Calculated properties

We ran DFT-PBEsol on a (101) slab of Al₄Cu₂Fe (space group I4/mmm) (11.5 Å film) and found that its density of states N(E) averaged over approximately E_F ± 0.2 eV is 0.450 states/eV per atom.
When a (0001) slab of AlZn₃Ag₃ (space group P6₃/m) (11.1 Å film) is calculated with hybrid DFT (HSE06) (remark: doubtful), the density of states N(E) averaged over approximately E_F ± 0.2 eV is 0.202 states/eV per atom.
We ran hybrid DFT (HSE06) on a (110) slab of PdRb₂Cl₃I (space group Amm2) (10.3 Å film) and found that its valence band maximum below the vacuum level is 6.0 eV.
When Ag₂Mg₃Sr (space group P6/mmm) is calculated with hybrid DFT (HSE06), the density of states N(E) averaged over approximately E_F ± 0.4 eV is 0.442 states/eV per atom.
When a neutral vacant hafnium site in ZnHf₂C (space group R3̄m) (28-atom cell, from the pure elements) is calculated with DFT-PBEsol, the formation enthalpy is 5.1 eV.
We ran SevenNet-l3i5 (machine-learned potential) on a neutral Zr-on-Si antisite (site 2 of 3) in Zr2PtNi3Si4 (space group P-4m2) (40-atom cell, from the pure elements) and found that its formation enthalpy is 1.5 eV.
We ran DFT (LDA) on the neutral aluminum self-interstitial in Al₅Rh₂Hf (space group I4/mmm) (40-atom cell, from the pure elements) (remark: doubtful: it includes the strain energy of another functional's geometry) and found that its formation enthalpy is 1.4 eV.
We ran optB88-vdW on V substituting for Cr in CrRu2Sn (space group R-3m) (1 in 8) (remark: doubtful: the average over energy may be far from the value at the Fermi level itself, and can even change the other way) and found that its density of states N(E) averaged over approximately E_F ± 0.4 eV is 0.668 states/eV per atom.
We ran DFT (r2SCAN) on the neutral nickel self-interstitial in Bi₈Ni₃Y₄ (space group P4̄m2) (30-atom cell) and found that its max. displacement of host atoms is 0.074 Å.
When LiK₅Sb₂ (space group R3̄m) is calculated with hybrid DFT (HSE06) (remark: doubtful), the orientationally averaged effective hole mass (harmonic average) is 1.090 m_e.
When antimony incorporated on the sulfur sublattice (site 3 of 7) in P₂S₇ (space group P1̄) (1 in 28) is calculated with PBEsol+D3(BJ), the computed largest energy gap near the Fermi level is 0.651 eV and the computed energy separation between the highest filled and lowest empty states is 0.651 eV.
We ran r2SCAN+SOC on a (110) slab of chalcopyrite SnZnN₂ (5.0 Å film) and found that its CBM depth below vacuum is 4.7 eV.
We ran DFT (r2SCAN) on Pt₂Ti₄Si₃Ge (space group Amm2) and found that its average volume per atom is 15 Å³/atom.
When a neutral vacant silver site (4-fold site) in Al₄GaAg₃Sr₂ (space group P4̄m2) (30-atom cell, from the pure elements) is calculated with DFT-PBEsol, the formation enthalpy is 1.1 eV.
We ran DFT-PBEsol on MoW₂ (space group Cmcm) and found that its density of states N(E) averaged over approximately E_F ± 0.2 eV is 0.506 states/eV per atom.
When a neutral vacant barium site (13-fold site) in Bi₂Ba₅O₂ (space group P4/mmm) (36-atom cell) is calculated with DD-RSH-CAM, the computed largest energy gap near the Fermi level is 0.659 eV and the largest local magnetic moment (spin contribution) is 0.193 μB.
We ran hybrid DFT (HSE06) on a neutral vacant sulfur site (2-fold site) in Bi₂MnGeS₆ (space group R3) (30-atom cell) (remark: not the ground state; doubtful: the cells may differ in a second way, such as a distortion that only some of them made, so their differences needn't come from the stated change) and found that its computed largest energy gap near the Fermi level is 0.315 eV, its computed energy separation between the highest filled and lowest empty states is 0.315 eV, its total magnetic moment per cell is 13 μB and its largest local magnetic moment (spin contribution) is 4.424 μB.
When TiRhCu2 (space group I4/mmm) is calculated with MACE-MPA-0 (machine-learned potential), the polycrystalline shear modulus in the Voigt-Reuss-Hill approximation is 69.97 GPa, the Young's modulus (Voigt–Reuss–Hill average) is 186.9 GPa, the elastic stiffness constant C11 is 248.1 GPa, the elastic stiffness constant C12 is 199.9 GPa, the elastic stiffness constant C13 is 138.8 GPa and the elastic stiffness constant C33 is 256.6 GPa.
We ran HSE12 on CaRbCl₃ (space group P4/mbm) and found that its computed electronic band gap is 6.9 eV.
We ran DFT-PBEsol on a (112̄0) slab of PdPtMg₄Ge₂ (space group P6̄m2) (6.6 Å film) and found that its work function φ is 4.1 eV.
We ran DFT-PBEsol on NiZn₂MgO₄ (space group Cmmm) and found that its Poisson's ratio from the Hill-averaged bulk and shear moduli is 0.302, its longitudinal wave velocity of the polycrystalline aggregate is 6.995 km s⁻¹, its polycrystalline shear wave velocity is 3.723 km s⁻¹ and its Θ_D (elastic) is 586.4 K.
We ran GW (G0W0@r2SCAN) on AgC₄N₃ (space group Ima2) and found that its computed largest energy gap near the Fermi level is 5.756 eV and its computed energy separation between the highest filled and lowest empty states is 5.756 eV.
We ran r2SCAN+rVV10 on a neutral silicon-on-nickel antisite in Ni₂SrSi₂N (space group I4/mmm) (30-atom cell, from the pure elements) and found that its formation enthalpy is 1.2 eV.
When a (010) slab of RhCoAs₂ (space group P2₁/m) (5.3 Å film) is calculated with r2SCAN-L, the work function φ is 4.8 eV.